Computed values

[r2SCAN+rVV10] La6SbSe5 in C2/m, no. 12: shear modulus μ = 36.2 GPa, E-modulus = 93.1 GPa, Poisson ratio = 0.28, mass per unit volume = 6.40 g/cc, bulk modulus B = 71.8 GPa, elastic anisotropy index Aᵁ = 2.7
[DFT (r2SCAN)] Mg2Ag8Au in C2/m, no. 12: plasma frequency = 7.32 eV, square root of the mean-square Fermi velocity = 11.7 ×10⁵ m/s, ρ0λ product = 11.2 ×10⁻¹⁶ Ω m², lowest plasma frequency ωp = 7.13 eV, largest intraband plasma frequency = 7.48 eV, product of resistivity and electron mean free path along the most favourable axis = 10.8 ×10⁻¹⁶ Ω m²
[r2SCAN+U] Tl4Mg3MnF12 in Im-3m: NN Mg–F separation = 1.99 Å, NN Mn–F separation = 2.13 Å, NN Tl–F separation = 2.91 Å
[DFT (r2SCAN)] Ti4CuAu in P4/mmm, no. 123: imaginary part of the interband dielectric function at 3 eV = 12, imaginary part of the interband dielectric function at 5 eV = 7.1